Calculated properties

[r²SCAN] amorphous InGaZnO4 (cooled at 270 K/ps), Ga atom (neighbours O at 1.81, 1.87 and 1.92 Å; H at 1.62 Å; nearest metal Zn at 2.68 Å; 1.62 Å from the defect) at an O vacancy holding one H (charge -1; as H on metal; the missing O was bonded to 1 In, 1 Ga and 2 Zn; nearest metals Zn at 1.7 Å, Zn at 1.8 Å, Ga at 1.8 Å, In at 2.6 Å and Zn at 3.3 Å) (remark: not checked against measurements; a learned potential made the glass; it may ionize in a larger cell; metals trap two of the electrons, and in HSE06 such forms are almost never as stable as charge +1; without the cell's charged background, about 0.2 eV higher per unit of positive charge; with the core hole its sign may differ): initial-state Ga 1s core-level binding energy shift relative to the Ga average in the defect-free film = 0.31 eV, Ga 1s binding energy shift in the initial-state approximation, relative to the same atom without the defect = -0.02 eV